Computed values

Calculations on Mg substituting for In (7-fold site) in Pt3In4 (space group R-3m) (1 in 16) with r²SCAN+SOC (remark: doubtful: it includes the strain energy of another functional's geometry) yield a substitution energy E_sub of -0.32 eV.